## tetragonal Zr8Rh2FeNi (P4212), biaxial ε_∥ = -0.75%, (001) plane
r2SCAN results
lattice constant a: 6.371 Å
lattice constant c: 11.28 Å
density: 7.620 g/cm³
mean distance to the nearest neighbour: 2.736 Å
shortest distance from Rh to its first shell of neighbours: 2.729 Å
longest distance from Rh to its first shell of neighbours: 2.903 Å

## cubic Cu6PbWSe8 (F-43m)
PET-OMAD-S (machine-learned potential) results
remark: without LO-TO splitting
highest zone-center phonon: 286 cm-1